| Compound | Space group | System | Theory | Remark | WF [eV] |
|---|---|---|---|---|---|
| HfWNi4 | C2/m | (100) surface, 3.9 Å film | PBE | - | 4.17 |
| Bi2InS2SbTe4 | - | Bi(S)^{0} (next to 3 Bi, 2 In and 1 Sb) in a sheet, 20-atom cell | r2SCAN | doubtful | 5.11 |